splitting of chemisorbed HCl into chlorine and hydrogen adatoms on Mo(110) pre-covered by chlorine at 8.9 atoms/nm², A = 1.12 nm² by harmonic transition-state theory on rev-vdW-DF2 (remark: this method missed its lab check on clean surfaces' barriers; the barrier may be too high, as the path starts above the reactants' lowest state; the layer rearranges into a higher form than its reference, and a lower one may exist) -> log₁₀ of the forward rate constant kf (s⁻¹) at 200 °C 4.8, log₁₀ of the forward rate constant kf (s⁻¹) at 300 °C 6.0, log₁₀ of the forward rate constant kf (s⁻¹) at 400 °C 6.8, log10 of the probability of reaction per impinging gas molecule at 300 °C, provided the layer does not block it -6.4